Simulation summary

| Formula | Space group | Case | Theory | Result |
|---|---|---|---|---|
| Mg4Co | I4/m | Cd substituting for Mg, 1 in 20 | AM05 | N(E) within ~0.4 eV of EF 0.569 states/eV per atom |
| CoPtSe4 | - | neutral selenium-on-cobalt antisite defect (SeCo) in a sheet, 36-atom cell | DFT (LDA) | N(E) within ~0.4 eV of EF 0.720 states/eV per atom |
| Co3Sn4 | R-3m, rhombohedral | - | vdW-DF-cx | N(E) within ~0.4 eV of EF 0.922 states/eV per atom |
| UNi4Al | F-43m, cubic | neutral uranium-on-nickel antisite defect (UNi), 24-atom cell | r²SCAN+rVV10 | N(E) within ~0.4 eV of EF 1.172 states/eV per atom |
| TaIrCo4 | F-43m, cubic | - | DFT (PBEsol) | N(E) within ~0.4 eV of EF 1.361 states/eV per atom; spin polarization ratio near the Fermi energy -47.14 %; maximum local spin moment 1.306 μ_B |
| Sc10Ga3Bi3 | P-62m | neutral Bi-on-Ga antisite, 32-atom cell | r²SCAN+SOC | N(E) within ~0.4 eV of EF 0.711 states/eV per atom |
| BaFe2C2 | I4/mmm | Al substituting for Fe, 1 in 10 | DFT (r2SCAN) | N(E) within ~0.4 eV of EF 0.591 states/eV per atom |
| Fe5Sn | P2/m | - | DFT (LDA) | N(E) within ~0.4 eV of EF 1.028 states/eV per atom; spin polarization ratio near the Fermi energy -18.98 %; maximum local spin moment 2.299 μ_B |
| V3Pd6CuAg2 | Cmmm, orthorhombic | - | LDA (VWN) | N(E) within ~0.4 eV of EF 0.883 states/eV per atom |
| AgS2 | Fmmm, orthorhombic | - | HSE06+D3(BJ) | N(E) within ~0.4 eV of EF 0.113 states/eV per atom |
| Zr5CoPb3 | P6_3/mcm, hexagonal | copper substituting for cobalt (CuCo), 1 in 4 | hybrid DFT (HSE06) | N(E) within ~0.4 eV of EF 0.660 states/eV per atom |
| Cr3N | P312, trigonal | neutral chromium-on-nitrogen antisite defect (CrN), 24-atom cell | r²SCAN+rVV10 | N(E) within ~0.4 eV of EF 0.893 states/eV per atom |
| Lu5Tl3 | P63/mcm | neutral O interstitial, 32-atom cell | HSE03 | N(E) within ~0.4 eV of EF 0.656 states/eV per atom |
| Sc2Ti2Ni8AlGa3 | Cm, monoclinic | - | hybrid DFT (HSE06) | N(E) within ~0.4 eV of EF 0.518 states/eV per atom |
| La5Sn3O | Fmmm | F substituting for O, 1 in 4 | DFT (PBEsol) | N(E) within ~0.4 eV of EF 0.872 states/eV per atom |
| Ga4N3As | Cm, monoclinic | lead substituting for gallium (PbGa) (next to 3 N), 1 in 16 | DFT (r2SCAN) | N(E) within ~0.4 eV of EF 0.085 states/eV per atom |
| Sc2BiSe | R-3m, rhombohedral | tantalum substituting for scandium (TaSc), 1 in 14 | HSEsol | N(E) within ~0.4 eV of EF 0.314 states/eV per atom |
| La8SnBi4Te3 | R-3m, rhombohedral | - | hybrid DFT (HSE06) | N(E) within ~0.4 eV of EF 0.267 states/eV per atom |
| ScNi6Ge4 | P-6m2, hexagonal | gallium substituting for germanium (GaGe) (9-fold site), 1 in 12 | SOGGA11 | N(E) within ~0.4 eV of EF 0.515 states/eV per atom |
| orthorhombic platinum monosilicide | Pnma, orthorhombic | zirconium substituting for platinum (ZrPt), 6.25% Zr | DFT (r2SCAN) | N(E) within ~0.4 eV of EF 0.281 states/eV per atom |
| FeIr4Co3 | C2/m, monoclinic | ruthenium substituting for iridium (RuIr), 1 in 16 | r²SCAN+rVV10 | N(E) within ~0.4 eV of EF 1.206 states/eV per atom; spin polarization ratio near the Fermi energy -4.95 %; total magnetization of the cell 43.91 μ_B; maximum local spin moment 3.154 μ_B |
| Pt2Sn3 | P6_3/mmc, hexagonal | lead substituting for platinum (PbPt), 25% Pb | DFT (r2SCAN) | N(E) within ~0.4 eV of EF 0.370 states/eV per atom |
| LaCuZnGa2 | I-4m2, tetragonal | neutral vacancy on the gallium sublattice (VGa), 25-atom cell | DFT (LDA) | N(E) within ~0.4 eV of EF 0.526 states/eV per atom |
| Sc3CoCu2 | Cmmm, orthorhombic | - | DFT (PBEsol) | N(E) within ~0.4 eV of EF 0.705 states/eV per atom; spin polarization ratio near the Fermi energy 0.36 %; shear modulus (VRH average) 42.43 GPa; Young's modulus (Voigt–Reuss–Hill average) 112.4 GPa; maximum local spin moment 0.279 μ_B; Poisson's ratio (Hill) 0.325 |
| MnFe2Pt2Ni | P2/m | Al substituting for Pt, 1 in 16 | DFT (r2SCAN) | N(E) within ~0.4 eV of EF 0.667 states/eV per atom; total magnetization of the cell 0.000 μ_B; maximum local spin moment 4.054 μ_B |
| TiS | P63/mmc | - | DFT (r2SCAN) | N(E) within ~0.4 eV of EF 0.608 states/eV per atom |
| Ta3Mo3C4 | P4mm, tetragonal | neutral tantalum-on-molybdenum antisite defect (TaMo) (site 1 of 3), 40-atom cell | DFT (PBEsol) | N(E) within ~0.4 eV of EF 0.474 states/eV per atom |
| Sr3Au2 | R-3, rhombohedral | silver substituting for gold (AgAu), 1 in 12 | optB88-vdW | N(E) within ~0.4 eV of EF 0.680 states/eV per atom |
| CoSn2 | I4/mcm | - | AM05 | N(E) within ~0.4 eV of EF 0.582 states/eV per atom |
| NbVMnSe4 | P1 | - | DFT (PBEsol) | N(E) within ~0.4 eV of EF 0.562 states/eV per atom; maximum local spin moment 3.609 μ_B |
| B20 PtAl | - | iridium substituting for aluminum (IrAl), 1 in 32 | hybrid DFT (HSE06) | N(E) within ~0.4 eV of EF 0.207 states/eV per atom |
| Hf2TaMoSi2 | Pmc2_1, orthorhombic | zirconium substituting for tantalum (ZrTa), 1 in 4 | r²SCAN+D3(BJ) | N(E) within ~0.4 eV of EF 0.328 states/eV per atom |